1. amorphous InGaZnO$_{4}$ generated with a cooling rate of 270 K/ps, Zn atom (bonded to 5 O; 3.97 Å from the defect) at an O vacancy (charge 0; the missing O was bonded to 2 In and 1 Ga; nearest metals In at 1.7 Å, In at 2.1 Å, Ga at 2.4 Å, Ga at 3.1 Å and Ga at 3.4 Å): r²SCAN (remark: such values missed their lab check; a learned potential made the glass; the structure isn't a minimum in HSE06) ⁶⁷Zn quadrupolar coupling constant C_Q -14.4 MHz, η$_{Q}$ 0.56